| Crystal | Symmetry | System | Functional | Remark | Result | observed |
|---|---|---|---|---|---|---|
| C10H8BrP3O2 | P2_1/m | - | r²SCAN+D3(BJ) | - | ρ_calc 1.706 g/cm^3; mean distance to the closest neighbouring atom 1.274 Å; lattice parameter along the a axis 7.781 Å; lattice constant c 11.88 Å; interaxial angle β in the conventional cell 100.9 deg; mean distance between the P site and its first-shell neighbors 1.669 Å | - |
| In5Ga3Te4Se4 | P3m1 | under 2 GPa | HSE06+D3 | - | computed E_gap 0.67 eV | - |
| rock salt yttrium monoselenide | Fm-3m | under uniaxial strain of -0.8% in the [001] direction | M06-SX | - | computed E_gap 0.00 eV | unstrained YSe (Fm-3m): band gap 0 eV (a metal, no gap) |
| Ti3RuZn2 | P4/mmm | under uniaxial strain of +2% in the [001] direction | DFT (r2SCAN) | - | electronic density of states near the Fermi level (within about 0.2 eV) 0.429 states/eV per atom; elastic strain energy 1.764 meV atom⁻¹; σ_uniaxial (tensile > 0) 1.954 GPa | - |
| CuPbF6 | P3 | - | SevenNet-0 (machine-learned potential) | doubtful: it relaxed to a cell whose proportions differ from the given one's by over 8% | arithmetic mean of the Voigt and Reuss shear moduli 16.20 GPa; E_VRH 37.28 GPa; highest Γ-point phonon frequency of the simulation cell 451.2 cm⁻¹; total energy with respect to the R-3-ordered phase 20.79 meV atom⁻¹; Poisson's ratio from the Hill-averaged bulk and shear moduli 0.151; polycrystalline longitudinal sound velocity 2.816 km s⁻¹ | - |
| zinc tetracyanoborate | P-3m1 | - | HSE06+D3(BJ) | - | computed E_gap 7.24 eV | - |
| SrCaRh2O6 | C2/m | - | hybrid DFT (HSE06) | - | volume 11.5 Å³/atom | - |
| W4N3 | Cmmm | - | PET-MAD-S 1.6 (machine-learned potential) | without LO-TO splitting | maximum zone-center phonon frequency (no LO-TO splitting) 611 cm⁻¹ | - |
| lithium hexafluoroplatinate(IV) | Fm-3m | - | DFT (LDA) | - | formation energy -2.06 eV atom⁻¹ | - |
| Co4PtPd2Ni3 | P4mm | - | DFT (PBEsol) | - | lattice parameter along the a axis 2.582 Å; lattice constant c 17.80 Å; ρ_calc 11.47 g/cm^3; mean distance to the closest neighbouring atom 2.486 Å; shortest bond length from Pt to its first coordination sphere 2.582 Å; first-shell Pt bond distance (max.) 2.815 Å | - |
| PbAs | C2/m | under uniaxial strain of -4.5% in the [001] direction | r²SCAN+rVV10 | - | electronic density of states near the Fermi level (within about 0.4 eV) 0.177 states/eV per atom; σ_uniaxial (tensile > 0) -3.181 GPa | - |
| Ag9Cu | P4/m | - | DFT (PBEsol) | - | formation energy 0.03 eV atom⁻¹ | - |
| CuGeF6 | R-3 | - | WC | - | net magnetization 0.12 Bohr magnetons per atom | - |
| C4H10N4O2 | P-1 | under 2 GPa | HSE06+BSE | - | index of refraction at 589 nm (excitons included) 1.740 | - |
| SrZnF4 | I41/a | +1% biaxial strain in the (100) plane | hybrid DFT (HSE06) | - | E_onset (α = 10 μm⁻¹) 8.417 eV; optical reflectivity at a wavelength of 589 nm 3.161 %; refractive index n (λ = 589 nm) 1.433; optical extinction coefficient at a wavelength of 589 nm 0.000; refractive index n (λ = 193 nm) 1.520; optical extinction coefficient at a wavelength of 193 nm 0.000 | unstrained SrZnF4 (I41/a): refractive index 1.455 (at 589 nm, mean index of uniaxial crystal) |
| GaAl4N2As3 | I-4m2 | - | MACE-MPA-0 (machine-learned potential) | doubtful: it relaxed to a cell whose proportions differ from the given one's by over 8% | volume 17.6 Å³/atom | - |